Calculated properties

Cs₂PtHg [Cmcm] was studied in DFT (PBE), where its magnetization M equals 0.0 μB/atom.
Rb₂HgO₂ [I4/mmm] was studied in DFT (r2SCAN), where its magnetization M equals 0.0 μB/atom.
Within r2SCAN+rVV10, KPdGe₂ [R3̄m] is found to have a magnetization M of 0.0 μB/atom.
Cu₄Co₅O₉ [Cm] was studied in r2SCAN+U (remark: the magnetic order is undecided), where its magnetization M equals 0.1 μB/atom.
Mg₄Mn₅(AsO₄)₆ [Pc] was studied in r2SCAN+U (remark: the magnetic order is undecided), where its magnetization M equals 0.1 μB/atom.
NaFeCl4 [P212121] was studied in r2SCAN+U+rVV10, where its magnetization M equals 0.0 μB/atom.
LiAgMnBr₄ [P2/m] was studied in r2SCAN+U+rVV10, where its magnetization M equals 0.0 μB/atom.
Within DFT (PBE), Hf₂Ir₂Au [P4/mbm] is found to have a magnetization M of 0.0 μB/atom.
Mn₂Pt₅Zn [P4/mmm] was studied in DFT (r2SCAN), where its magnetization M equals 0.0 μB/atom.
SrLa₂Zn₃Sn₃ [P6₃/mcm] was studied in DFT (r2SCAN), where its magnetization M equals 0.1 μB/atom.
AgMnF4 [C2/m] was studied in r2SCAN+U+rVV10, where its magnetization M equals 0.0 μB/atom.
Within DFT (r2SCAN), PbScO(BO₃) [P2₁/m] is found to have a magnetization M of 0.0 μB/atom.